Calculated properties

KCaIrH$_6$ in F$\bar{4}$3m; DFT-HSE06; calculated lowest direct bandgap 4.61 eV; calculated SOC-corrected band gap 4.25 eV; calculated smallest direct gap including spin–orbit coupling (SOC) 4.31 eV
LiInThTe3 in Cmcm; r2SCAN+rVV10; calculated lowest direct bandgap 1.47 eV; calculated SOC-corrected band gap 1.25 eV
La$_2$Mn$_3$Sb$_3$O$_{14}$ in C2/m; DFT-HSE06; calculated lowest direct bandgap 2.55 eV; calculated SOC-corrected band gap 2.42 eV
Ac$_2$U$_2$O$_7$ in Fd$\bar{3}$m; r2SCAN+U; calculated lowest direct bandgap 1.00 eV; calculated SOC-corrected band gap 0.71 eV